Computed values

Q: What does TPSS give for Cs2InCoF6 (space group Fm-3m)?
A: The magnetic moment is 0.21 μB per atom.

Task: estimate the GGA-PBEsol result for BaSnZr2O6 (space group P4/mmm) (at 8 GPa).
Answer: lattice constant a 4.102 Å, lattice constant c 8.198 Å, density 6.434 g/cm³, mean distance to the nearest neighbour 2.214 Å, shortest distance from Ba to its first shell of neighbours 2.901 Å and longest distance from Ba to its first shell of neighbours 2.914 Å

Q: What does SCAN give for La2ScTa (space group Pmm2) (remark: doubtful: it includes the strain energy of another functional's geometry)?
A: The formation energy is 0.49 eV per atom.

Task: estimate the GGA-PBE result for CoPtNi2Si4 (space group Pm) (-2% biaxial strain in the (010) plane).
Answer: longest distance from Co to its first shell of neighbours 2.814 Å and strain normal to the (010) plane 2.798 %